We ran rVV10 on C4Cl3CoO4Pb (space group R3) (remark: doubtful) and found that its hole mass (harmonic mean over directions) is 6.692 m_e.